First-principles data

r2SCAN+rVV10 gives Cl/Si(100)-(2×1) (atomic adsorption, each dimer precovered with one OH and one H, all OH on one side of the row) (surface concentration 0.85E14 cm-2) (remark: a bond of the surface opens) a deformation energy of the surface of 2.37 eV, an interaction energy of the deformed adsorbate and surface of -4.58 eV, a non-local van der Waals contribution to the adsorption energy of -0.15 eV, a change in zero-point vibrational energy on adsorption of 0.03 eV and a highest normal-mode wavenumber of the adsorbate in the harmonic approximation of 494 cm-1.

r2SCAN+rVV10 gives butane adsorbed on α-cristobalite SiO2(101) with 4.9 single silanols per nm² (adsorbed as the whole molecule, 0.61 per square nanometre) a deformation energy of the surface of 0.01 eV, a deformation energy of the adsorbate of 0.00 eV, an interaction energy of the deformed adsorbate and surface of -0.38 eV and a non-local van der Waals contribution to the adsorption energy of -0.25 eV.